| Formula | Symmetry | Functional | E_form [eV per atom] |
|---|---|---|---|
| WSiO4 | Pnna | DFT (PBEsol) | -1.96 |